Hg2Zn2SSe3 (space group P3m1, #156), (0001) in-plane biaxial strain of +1.6%
functional: PBEsol+U
strain-induced change in total energy: 3.499 meV atom⁻¹
⟨σ∥⟩ (tension positive): 1.515 GPa

GdSH (space group P4/nmm, #129)
functional: DFT (PBEsol)
volume: 15.2 Å³/atom

CClF3 (space group Cmc21), at 1.5 GPa
functional: rVV10
remark: doubtful: two programs disagree under rVV10
volume: 14.0 Å³/atom

TaPb2 (space group Fddd)
functional: DFT (PBEsol)
E_form: 0.26 eV/atom